Computed values

## monoclinic HfO2 (space group P21/c), Co on Hf's site, in its lowest form at each charge
DD-r2SCAN results
remark: the supercell may bias an open shell's anisotropy; not checked against measurements
slope of the formation energy with tensile biaxial strain in the (001) plane (charge -2, Fermi level at the valence band top): -60 meV/%
slope of the formation energy with tensile strain under uniaxial stress along [100] (charge -2, Fermi level at the valence band top): -101 meV/%